Simulation summary

Formula  System  Functional  Remark  IR band intensity per simulation cell (electric field along the surface normal) [km/mol]
Si(001)(2×1)-H  band of the twist of SiH2 bonded to two Si (one mode per cell) at the reacting site before the step H* + H* → H2(g) (with one atom from each of two neighbouring top atoms that aren't dimerised (SiH-H and GeH-H); each site atom also has an outer H), supercell cross-section 2.4 nm²  r2SCAN+rVV10  not checked against measurements; this method's intensities are noisy on Si and Ge, and weak ones by twofold or more  0.4
hydroxyl-covered (0001) face of alpha-Al2O3 with 15.3 bridged OH groups/nm²  band of the O-H stretch of weakly hydrogen-bonded OH bonded to two Al (mixed with the O-H stretch of hydrogen-bonded OH bonded to two Al; one mode per cell) at the reacting site after the step O-H* + SiMe3Cl → O-SiMe3* + HCl, supercell cross-section 1.4 nm²  HSE06-D3(BJ)  not checked against measurements; the product may have lower forms  73